DFT results

At the r²SCAN level, LaYSc2Au4In4 [C2/m] shows a formation energy per atom of -0.7 eV per atom.
At the r²SCAN level, PbSn3Te3Se [Amm2] shows a formation energy per atom of -0.4 eV per atom.
At the DFT-LDA level, PtPdCoNi [Imma] (remark: doubtful: it includes the strain energy of another functional's geometry) shows a formation energy per atom of 0.0 eV per atom.
At the rMS-RPBEl level, VPd [Pmma] shows a formation energy per atom of -0.2 eV per atom.
According to RPA@r2SCAN, chalcopyrite ZnSiN2 has a formation energy per atom of -0.9 eV per atom.
At the BEEF-vdW level, ZrPtGe [P21/m] shows a formation energy per atom of -0.5 eV per atom.
According to DFT-LDA, YNiRh [P-6m2] has a formation energy per atom of -0.5 eV per atom.
At the r²SCAN level, HfTi2GeC4 [P3m1] shows a formation energy per atom of -0.2 eV per atom.
According to r²SCAN, TaZr4TiN6 [P4mm] has a formation energy per atom of -1.8 eV per atom.
According to r²SCAN, Mo3AlGa2Sb3 [Fmm2] has a formation energy per atom of -0.1 eV per atom.
According to HSE, Ga5P4As [R3m] (remark: doubtful: it includes the strain energy of another functional's geometry) has a formation energy per atom of -0.5 eV per atom.
At the SevenNet-l3i5 (machine-learned potential) level, Sn3Si4Ge2C3 [Cm] shows a formation energy per atom of 0.4 eV per atom.
At the r2SCAN+D4 level, Sr3PN [Cm] shows a formation energy per atom of -0.9 eV per atom.
At the TPSS level, CaRhSiN [P4/nmm] shows a formation energy per atom of -1.1 eV per atom.
At the r²SCAN level, In3PAsSb [P3m1] shows a formation energy per atom of -0.3 eV per atom.
According to GGA-PBEsol, NbWTiC3 [Cm] has a formation energy per atom of -0.2 eV per atom.
At the r2SCAN-L level, Ti4RhCu3 [P4mm] shows a formation energy per atom of -0.2 eV per atom.
At the SCAN+rVV10 level, Rb2CaCl2Br2 [I4/mmm] shows a formation energy per atom of -2.4 eV per atom.
According to DFT-LDA, Cu2HgGeS2Se2 [Fmm2] (remark: doubtful: it includes the strain energy of another functional's geometry) has a formation energy per atom of -0.3 eV per atom.
According to rVV10, Mg2Cu2AsP [Imma] (remark: doubtful: it includes the strain energy of another functional's geometry) has a formation energy per atom of -0.3 eV per atom.
At the r²SCAN level, TaC2 [P6/mmm] shows a formation energy per atom of 1.4 eV per atom.
According to GGA-PBEsol, YFeO3 [R-3c] (remark: doubtful) has a formation energy per atom of -2.4 eV per atom.
According to r²SCAN, Sc2InS [R-3m] has a formation energy per atom of -1.3 eV per atom.
According to PET-OMat-S (machine-learned potential), V2Ni5Pd [I4/mmm] has a formation energy per atom of -0.1 eV per atom.
According to PET-OMat-S (machine-learned potential), Nb2RhNiCu2Al2 [P-4m2] has a formation energy per atom of -0.3 eV per atom.
According to HSE, AlTiZnGa [Pmmm] has a formation energy per atom of -0.4 eV per atom.
At the GGA-PBEsol level, SrH2CdO2Cl2 [P3m1] shows a formation energy per atom of -1.6 eV per atom.
At the RPA@r2SCAN level, CsCl-type CsBr [Pm-3m] shows a formation energy per atom of -2.1 eV per atom. When it is measured, the formation enthalpy is -2.04 eV/atom (CsCl type, 298 K).
At the SevenNet-0 (machine-learned potential) level, AlLaNi2As2 [P-3m1] shows a formation energy per atom of -0.7 eV per atom.
At the PET-OMAD-S (machine-learned potential) level, In2AlSb3 [P3m1] shows a formation energy per atom of -0.1 eV per atom.
According to r²SCAN, CdBi2PbO6 [R3] has a formation energy per atom of -1.2 eV per atom.
At the r²SCAN level, Zr4N3O [Cmmm] shows a formation energy per atom of -2.1 eV per atom.